{"formula": "Mg6S5Te", "sg": "P3m1", "xc": "PBEsol", "theoretical Eg (direct) [eV]": 1.073}